Simulation summary

[HSE06 hybrid DFT] ScPdAg4 (F-43m): calculated band gap = 0.0 eV
[HSE06 hybrid DFT] CuNbO6V (P1): calculated band gap = 3.7 eV